Formula	Space group	Theory	G_H [GPa]	VRH-averaged elastic modulus E [GPa]	C11 [GPa]	C12 [GPa]	C13 [GPa]	C33 [GPa]
Ga₂AlPAs₂	I-4m2, tetragonal	PET-OMat-S (machine-learned potential)	41.19	102.4	129.2	23.01	47.09	105.1
2H-copper gallium oxide	P6₃/mmc, hexagonal	PET-OMAD-S (machine-learned potential)	55.49	149.4	234.6	87.87	102.4	487.1